{"formula": "Li5Sb", "sg": "R32", "xc": "PET-MAD-S 1.6 (machine-learned potential)", "remark": "without LO-TO splitting", "highest phonon wavenumber at q = 0 (without LO–TO splitting) [cm-1]": 379}
{"formula": "ordered CaS0.5Se0.5", "sg": "P-6m2", "xc": "PET-MAD-S 1.6 (machine-learned potential)", "remark": "without LO-TO splitting", "highest phonon wavenumber at q = 0 (without LO–TO splitting) [cm-1]": 230}
{"formula": "L12 LuGa3", "xc": "GGA-PBE", "remark": "without LO-TO splitting", "highest phonon wavenumber at q = 0 (without LO–TO splitting) [cm-1]": 176}
{"formula": "MoSiC2", "sg": "P3m1", "case": "-1.5% [0001] uniaxial strain", "xc": "PET-OMat-S (machine-learned potential)", "remark": "without LO-TO splitting", "highest phonon wavenumber at q = 0 (without LO–TO splitting) [cm-1]": 777}
{"formula": "Hf2ZrSnS8", "sg": "P2/m", "xc": "MACE-MPA-0+D3(BJ) (machine-learned potential)", "remark": "without LO-TO splitting", "highest phonon wavenumber at q = 0 (without LO–TO splitting) [cm-1]": 331}
{"formula": "GeHfO4", "sg": "P63mc", "xc": "r²SCAN", "remark": "without LO-TO splitting", "highest phonon wavenumber at q = 0 (without LO–TO splitting) [cm-1]": 1033}
{"formula": "anti-rutile dititanium nitride", "case": "-1.5% [100] uniaxial strain", "xc": "MACE-MPA-0 (machine-learned potential)", "remark": "without LO-TO splitting", "highest phonon wavenumber at q = 0 (without LO–TO splitting) [cm-1]": 571}
{"formula": "indium(II) sulfide (InS)", "case": "2D sheet", "xc": "GGA-PBEsol", "remark": "without LO-TO splitting", "highest phonon wavenumber at q = 0 (without LO–TO splitting) [cm-1]": 290}
{"formula": "half-Heusler ZrPdSn", "xc": "MACE-MPA-0 (machine-learned potential)", "remark": "without LO-TO splitting", "highest phonon wavenumber at q = 0 (without LO–TO splitting) [cm-1]": 178}
{"formula": "pyrochlore indium digermanate", "case": "under 3 GPa", "xc": "GGA-PBEsol", "remark": "without LO-TO splitting", "highest phonon wavenumber at q = 0 (without LO–TO splitting) [cm-1]": 797}
{"formula": "NbSi5C6", "sg": "P3m1", "xc": "PET-OMat-S (machine-learned potential)", "remark": "without LO-TO splitting", "highest phonon wavenumber at q = 0 (without LO–TO splitting) [cm-1]": 865}
{"formula": "ordered Mg0.5Zn0.5F2", "sg": "Cmmm", "case": "+1.6% uniaxial deformation along [010], cell otherwise fixed", "xc": "PET-MAD-S 1.6 (machine-learned potential)", "remark": "without LO-TO splitting", "highest phonon wavenumber at q = 0 (without LO–TO splitting) [cm-1]": 510}
{"formula": "CoGa2", "sg": "P4/mmm", "case": "lattice fixed to that of AgGa2", "xc": "PET-OMat-S (machine-learned potential)", "remark": "without LO-TO splitting", "highest phonon wavenumber at q = 0 (without LO–TO splitting) [cm-1]": 139}
{"formula": "Li2PbSn", "sg": "P4/mmm", "case": "+3% [110] uniaxial strain", "xc": "vdW-DF-cx", "remark": "without LO-TO splitting", "highest phonon wavenumber at q = 0 (without LO–TO splitting) [cm-1]": 317}
{"formula": "L12 LiAl3", "case": "+0.75% [111] uniaxial strain", "xc": "GGA-PBEsol", "remark": "without LO-TO splitting", "highest phonon wavenumber at q = 0 (without LO–TO splitting) [cm-1]": 374}
{"formula": "Sn2GePb", "sg": "Pmm2", "xc": "GGA-PBE", "remark": "without LO-TO splitting", "highest phonon wavenumber at q = 0 (without LO–TO splitting) [cm-1]": 190}